Simulation summary

Sn2Ge3SeTe4 in #8, neutral Ge_Te (site 4 of 4), 30-atom supercell, elemental reference states
functional: PET-OMat-S (machine-learned potential)
remark: doubtful: it includes the strain energy of another functional's geometry
E_form: 1.2 eV

Pt2CuZn in #166, neutral V_Pt, 36-atom supercell, elemental reference states
functional: HSE06
remark: doubtful: it includes the strain energy of another functional's geometry
E_form: 1.7 eV